Cs2SnCl2I2 (I4/mmm), +0.8% biaxial strain in the (100) plane by LDA -> mean atomic volume 39.1 Å³/atom
Y<sub>2</sub>CdCu (P4/mmm) by r²SCAN -> average DOS within approximately ±0.2 eV of the Fermi level 0.683 states/eV per atom, average Fermi velocity 3.744 10⁵ m/s, isotropically averaged Drude plasma energy 3.976 eV, Drude ħω_p (ab-plane component) 3.808 eV, intraband plasma frequency ω<sub>p</sub> (E ∥ c) 4.294 eV, direction-averaged ρλ 15.00 10⁻¹⁶ Ω m²
NaLiSrSiO<sub>4</sub> (I-4) by MACE-MPA-0 (machine-learned potential) -> bulk modulus K 82 GPa
MoN (molybdenum mononitride) (P6<sub>3</sub>/mmc), -0.5% uniaxial strain parallel to [0001] by LDA (VWN) -> calculated bandgap 0.00 eV [measured: unstrained MoN (phase not stated): band gap 0 eV (a metal, no gap)]
TiRh<sub>2</sub>Al (P4/mmm) by PBEsol (remark: without LO-TO splitting) -> maximum zone-center phonon frequency (no LO-TO splitting) 364 cm⁻¹
Ag<sub>3</sub>SbO<sub>4</sub> (P-43n) by AM05 -> average DOS within approximately ±0.4 eV of the Fermi level 0.384 states/eV per atom
BaPt<sub>4</sub>Al (F-43m) by r²SCAN+SOC -> enthalpy of formation -0.44 eV atom⁻¹
InAl<sub>3</sub>N<sub>2</sub>As<sub>2</sub> (P3m1), at 10 GPa by PBEsol -> average DOS within approximately ±0.2 eV of the Fermi level 0.087 states/eV per atom
FrRb<sub>2</sub>TaO<sub>4</sub> (I-42m), in the unit cell of FrK<sub>2</sub>TaO<sub>4</sub> by r²SCAN -> lowest zone-centre optic mode frequency (negative when imaginary) -45.72 cm⁻¹
SrAgBi (I4<sub>1</sub>md) by r²SCAN -> calculated bandgap 0.00 eV
BaZn<sub>2</sub>Al (R-3m) by r²SCAN -> enthalpy of formation -0.23 eV atom⁻¹
Te<sub>2</sub>O<sub>3</sub>F<sub>2</sub> (P-1), (001) biaxial strain, ε = +1% by RS-DDH -> calculated E<sub>g</sub>^dir 5.616 eV
Sc6AlSn (P4/mmm) by PBEsol (remark: without LO-TO splitting) -> maximum zone-center phonon frequency (no LO-TO splitting) 239 cm⁻¹
Ti<sub>4</sub>NbCo<sub>5</sub> (P4/mmm) by r²SCAN -> mean atomic volume 13.6 Å³/atom
Pb<sub>2</sub>HgSnS<sub>4</sub> (Pmm2) by HSE06 -> calculated bandgap 0.00 eV
Zn2GeSiSb3P (P1) by r²SCAN -> mean atomic volume 25.5 Å³/atom
HgZn<sub>3</sub>Se<sub>3</sub>Te (R3m) by HSE06 -> average electron effective mass 0.09 m_e
RbCdCl<sub>3</sub> (rubidium cadmium chloride) (P6<sub>3</sub>/mmc) by ωB97X -> calculated bandgap 9.70 eV
Cu<sub>2</sub>SiS<sub>2</sub>Te (Imm2), at 8 GPa by HSE06 -> calculated E<sub>g</sub>^dir 1.970 eV
Na<sub>2</sub>PbI<sub>4</sub> (Cmmm) by PBEsol -> shear modulus (VRH average) 6.60 GPa, polycrystalline Young's modulus (Hill) 16.56 GPa, ν (Hill average) 0.255, speed of sound (longitudinal, polycrystalline) 2.045 km s⁻¹, transverse elastic wave velocity in the polycrystal 1.173 km s⁻¹
Ga<sub>3</sub>AlSb<sub>3</sub>As (Cm) by PBEsol+D3 (remark: doubtful) -> average electron effective mass 0.12 m_e
K<sub>2</sub>SiCl<sub>6</sub> (Fm-3m) by N12 -> shear modulus (VRH average) 6.88 GPa, polycrystalline Young's modulus (Hill) 17.58 GPa, second-order elastic constant C<sub>11</sub> 20.02 GPa, second-order elastic constant C<sub>12</sub> 9.76 GPa, second-order elastic constant C<sub>44</sub> 8.38 GPa
TiMo<sub>2</sub>TaSi<sub>4</sub> (Pmm2), -3% uniaxial strain parallel to [010] by HSE06 -> mean atomic volume 14.6 Å³/atom
Ga2Al2AsBi3 (P3m1) by HSE06 (remark: doubtful: it includes the strain energy of another functional's geometry) -> enthalpy of formation -0.08 eV atom⁻¹